{"formula": "W replacing Ga, plus added H, near the interface of an amorphous SiO2 layer on amorphous InGaZnO4", "case": "in the amorphous InGaZnO4, 6.1 Å away from interface 1", "xc": "HSE06", "remark": "one site in one model; shallow levels aren't counted; the passivant doesn't stay bonded at the defect; includes a wider rearrangement of the stack", "stable charge state at the VBM of amorphous InGaZnO4 [e]": 4, "q(E_F = E_CBM), a-InGaZnO4 [e]": 3}
{"formula": "Fe_Ga near the a-Al2O3/a-InGaZnO4 interface", "case": "in the amorphous InGaZnO4, 2.3 Å away from interface 1", "xc": "r²SCAN", "remark": "one site in one model; shallow levels aren't counted", "stable charge state at the VBM of amorphous InGaZnO4 [e]": 2, "q(E_F = E_CBM), a-InGaZnO4 [e]": 0.00}